Computed values

[r2SCAN+rVV10] H-passivated Si(111), reaction SiCl4(g) + H* → SiCl3* + HCl(g) (exchange with a surface group; the two bonds swap partners) at a surface Si atom, 1.15 nm² cell: length of the new Si-Si bond in the product = 2.36 Å